First-principles data

GGA-PBEsol predicts that orthorhombic CoPdSi₂ (space group Pmc2₁, #26) has a formation enthalpy of -0.65 eV per atom.
HSE06 hybrid DFT predicts that tetragonal TaFe₂Al (space group P4/mmm, #123) has a bulk modulus B of 224 GPa.
r²SCAN-L gives WIrCo2 (space group Cmcm) a density of states N(E) averaged over approximately E_F ± 0.2 eV of 0.582 states/eV per atom, a spin polarisation near the Fermi level of 6.47 % and a maximum site-projected spin moment of 0.608 μ_B.
r2SCAN meta-GGA gives monoclinic IrNiCu₂Ag₃ (space group Cm, #8) a formation enthalpy of 0.28 eV per atom.
r2SCAN meta-GGA gives Mg3S2Se (space group Cc) a formation enthalpy of -1.59 eV per atom.
HSE06 hybrid DFT predicts that cubic Ba₂UNiO₆ (space group Fm-3m, #225) has a theoretical band gap of 3.11 eV.
MACE-MPA-0 (machine-learned potential) predicts that orthorhombic Rh₂PbAs (space group Pmc2₁, #26) has a cell volume per atom of 18.8 Å³/atom.
r2SCAN meta-GGA predicts that trigonal BaFePtO₆ (space group P-31c, #163) (AFM, alternating (0001) planes) has a maximum site-projected spin moment of 2.368 μ_B.
HSE12 predicts that rhombohedral Ag₈In₃Sn (space group R3m, #160) has a density of states N(E) averaged over approximately E_F ± 0.4 eV of 0.284 states/eV per atom.
PET-OMAD-S (machine-learned potential) gives rhombohedral Ta₂V₃W (space group R-3m, #166) a lowest zone-center optical phonon frequency (negative if imaginary) of 132.3 cm⁻¹.
HSE06 hybrid DFT gives rhombohedral GeSi₄C₂ (space group R3m, #160) (+0.5% isotropic strain within the (0001) plane) a density of states N(E) averaged over approximately E_F ± 0.4 eV of 0.123 states/eV per atom, a strain energy of 0.460 meV per atom and an average in-plane normal stress (+ tensile, − compressive) of 1.016 GPa.
GGA-PBEsol predicts that tetragonal CoGe₂ (space group P4₂/mnm, #136) has a formation enthalpy of -0.13 eV per atom.
GGA-PBEsol predicts that rhombohedral GdYP₂ (space group R-3m, #166) (+2.4% (0001) biaxial strain, out-of-plane dimension fixed) has a theoretical band gap of 0.00 eV.
GGA-PBEsol gives monoclinic ordered PbSnMg₀.₅Cd₀.₅S₃ (space group C2, #5) a cell volume per atom of 22.8 Å³/atom.
HSE06 hybrid DFT predicts that tetragonal Ta₂Co₂AlP (space group I-42d, #122) has a mass density of 10.25 g/cm^3, a mean nearest-neighbor separation of 2.391 angstrom, a unit-cell parameter a of 5.575 angstrom, a unit cell dimension c of 11.21 angstrom and an avg. NN distance at the P site (4 neighbors) of 2.370 angstrom.
r2SCAN meta-GGA predicts that cubic CoAu₃ (space group Pm-3m, #221) (in the unit cell of CoPt₃) (remark: doubtful) has a total magnetic moment per atom of 0.50 μB/atom.
SevenNet-0+D3(BJ) (machine-learned potential) gives CdBiO2F (space group P21/m) a cell volume per atom of 17.2 Å³/atom.
r2SCAN meta-GGA gives In2Al5P3As4 (space group R3m) (at 3 GPa) a theoretical lowest direct bandgap of 1.712 eV.
MACE-MPA-0 (machine-learned potential) predicts that monoclinic CdGeZn₂O₄ (space group P2/m, #10) (remark: without LO-TO splitting) has a highest Γ-point phonon frequency of 458 cm⁻¹.
DFT-LDA predicts that cubic Ni₂AuBi (space group F-43m, #216) has a formation enthalpy of 0.33 eV per atom.
LDA+SOC gives monoclinic RuCuAl₄ (space group C2/m, #12) a density of states N(E) averaged over approximately E_F ± 0.2 eV of 0.223 states/eV per atom.
rSCAN gives rhombohedral Au₃In₂ (space group R-3m, #166) a density of states N(E) averaged over approximately E_F ± 0.2 eV of 0.320 states/eV per atom.
DFT-LDA gives LiLaPt2Al2 (space group P-3m1) a density of states N(E) averaged over approximately E_F ± 0.2 eV of 0.645 states/eV per atom.
GGA-PBEsol gives orthorhombic ordered Al₀.₂₅Ga₀.₇₅N (space group Amm2, #38) a hole effective mass m_h* harmonically averaged over directions of 0.669 m_e.
HSE06+BSE predicts that RbKCu2C4 (space group P-4m2) (at 2 GPa) has a binding energy of the lowest Q = 0 exciton of 0.723 eV and an E_X (lowest bright state) of 2.481 eV.
GGA-PBEsol predicts that rhombohedral Cs₄CrGeBr₁₂ (space group R-3m, #166) (+1.5% [0001] uniaxial strain) has a total magnetic moment per atom of 0.12 μB/atom.
PET-OMat-S (machine-learned potential) predicts that Fe2SiGe (space group P21) has a formation enthalpy of -0.27 eV per atom.
DFT-LDA gives tetragonal RbLiCoSe₂ (space group I-4m2, #119) (in the unit cell of RbLiCdSe₂) a total magnetic moment per atom of 0.58 μB/atom.
DFT-LDA gives monoclinic Pt₂TaS₆ (space group C2/m, #12) (remark: doubtful: it includes the strain energy of another functional's geometry) a formation enthalpy of -0.60 eV per atom.
GGA-PBEsol gives monoclinic Sr₅LaN₄ (space group C2/m, #12) (+1% (100) biaxial strain, out-of-plane dimension fixed) (remark: doubtful: the average over energy may be far from the value at the Fermi level itself, and can even change the other way) a density of states N(E) averaged over approximately E_F ± 0.2 eV of 0.305 states/eV per atom.
r2SCAN meta-GGA gives monoclinic MoAsP (space group P2/c, #13) a theoretical band gap of 0.00 eV.
DD-r²SCANH predicts that tetragonal Hg₂SiTe₄ (space group I-42m, #121) has a theoretical band gap of 1.44 eV.